{"compound": "TiW2Ru5B2", "space_group": "P4/mbm, no. 127", "method": "DFT-r2SCAN", "color coordinate L*": 80, "a* (CIELAB colour)": 0.00, "yellowness (b*)": -2, "chroma in the CIE L*a*b* colour space": 2}